Computed values

Within SOGGA11, Rb₃Li₃ZnCd₂S₆ (space group F222) (remark: doubtful: it includes the strain energy of another functional's geometry) is found to have a mixing enthalpy with respect to I4̄m2 RbLiCdS₂ and I4̄m2 RbLiZnS₂ of -2.040 meV per atom.